Simulation summary

Compound; Space group; System; Theory; Remark; Result
Mn1 Se4 Sn1; No. 10; 2D sheet, 1L nanosheet; DFT-LDA; -; magnetic moment per atom 0.5 Bohr magnetons per atom
wolframite-type MgWO4; P2/c; Sr substituting for W, 1 in 8; DFT (PBEsol); -; calculated energy gap between occupied and unoccupied states 0.636 eV
Al4 Co1 Ru1 Ta1 Ti1; No. 25; -; hybrid DFT (HSE06); -; calculated band gap 0.0 eV
C6 Mo1 Nb2 W3; No. 25; -; hybrid DFT (HSE06); -; K_0 368 GPa
InGa2As3; Pmm2; neutral Ga vacancy (site 2 of 3), 24-atom cell, from the pure elements; MACE-MPA-0 (machine-learned potential); -; E_f 2.3 eV
LiNbO3-type ZnGeO3; No. 161; Cu on the Zn site (CuZn), substituted fraction x = 1/8; hybrid DFT (HSE06); doubtful; calculated largest gap near E_F 3.173 eV
Ga6S6Te2Se; C2/m; -; rMS-RPBEl; -; density of states within about 0.4 eV of the Fermi energy 0.239 states/eV per atom
MgGeN2; P21/c; (010) surface, 9.8 Å film; hybrid DFT (HSE06); -; electron affinity χ 2.7 eV
Al1 Ba1 Pd2; No. 166; Ga on the Al site (GaAl), substituted fraction x = 1/8; DFT-LDA; doubtful: it includes the strain energy of another functional's geometry; substitutional energy 0.2 eV
Ta2VFe; Fm-3m; (110) surface, 6.5 Å film; DFT (r2SCAN); -; "mean NN distance 2.598 Å; z_max − z_min of the slab's atomic positions 4.437 Å; closest atom–atom distance 2.502 Å"
Co4 Ge4 Zr3; No. 71; -; SevenNet-0 (machine-learned potential); -; K_0 151 GPa
Sr2Pt3AuSi4; P-4m2; neutral Au vacancy, 40-atom cell, from the pure elements; r²SCAN+SOC; doubtful: it includes the strain energy of another functional's geometry; E_f 1.1 eV
Cu1 Fe2 Nb6 Ni1; No. 42; -; SevenNet-l3i5 (machine-learned potential); -; E_f 0.0 eV per atom
K2Pb2O3; I213; Bi substituting for Pb, 1 in 8; RS-DDH; -; "calculated largest gap near E_F 1.610 eV; calculated energy gap between occupied and unoccupied states 0.000 eV; max. atomic spin moment m_s 0.059 μ_B"
IrCuAl2; Cmme; neutral Al vacancy (14-fold site), 32-atom cell, from the pure elements; hybrid DFT (HSE06); doubtful: it includes the strain energy of another functional's geometry; E_f 3.1 eV
Ag3 Cd2 Cu1 Ge2 Te8; No. 5; -; DFT (PBEsol); -; E_f -0.1 eV per atom